Calculated properties

When BaSrMg5Au5 (Pmmm) is calculated with PET-OMat-S (machine-learned potential) (remark: without LO-TO splitting), the highest zone-center phonon frequency is 302 cm-1. We ran r2SCAN+D3(BJ) on Hf4SnS9Se (P3m1, No. 156) (at a pressure of 8 GPa) and found that its volume is 19.6 Å³/atom.